Calculated properties

| compound | space group | system | functional | remark | result |
|---|---|---|---|---|---|
| indium gallium oxide (amorphous, 1 In per 5 Ga) | - | O atom (bonded to 3 Ga at 1.82 to 1.89 Å) (the lower in coupling of 2 such), undefected host, quenched structure no. 8 | DFT (r2SCAN) | such values missed their lab check; a learned potential made the glass | quadrupole coupling C_Q of ¹⁷O 4.88 MHz; field-gradient asymmetry η 0.10 |
| ordered Hf0.5Zr0.5O2 | Pc, no. 7 | Y substituting for Zr adjacent to Ti substituting for Hf (YZr–TiHf), polar orthorhombic phase, Hf and Zr in alternate (001) planes, charge 0, spin 1/2, about C1 symmetry, nucleus: Hf with 7 O at 2.09 to 2.25 Å, 2.11 Å from the atom with the most spin | hybrid DFT (HSE06) | a lower, rearranged state exists | net spin on the atom (in its Voronoi cell) -0.005 electrons; net p spin on the atom (in its PAW sphere) -0.001 electrons; net d spin on the atom (in its PAW sphere) -0.005 electrons |
| unpassivated GaSb(110) surface | - | etch step CH3Cl(g) → CH3 (on 1 Sb) + Cl (on 1 Ga) (CH3Cl breaking its C-Cl bond), 1.58 nm² surface cell | r²SCAN+rVV10 | not checked against measurements | adsorption energy before reaction (negative if bound) -0.48 eV; reaction energy (from the separated reactants to the product) -1.44 eV |
| zircon (ZrSiO4) | - | F substituting for O adjacent to Al substituting for Si (FO–AlSi), charge -1, spin 1/2, about Cs symmetry, nucleus: O with 1 Si at 1.62 Å and 2 Zr at 2.15 to 2.34 Å, 2.34 Å from the atom with the most spin | r²SCAN on HSE06 geometries | - | quadrupole coupling eQVzz/h of ¹⁷O -2.81 MHz; net spin on the atom (in its Voronoi cell) 0.006 electrons |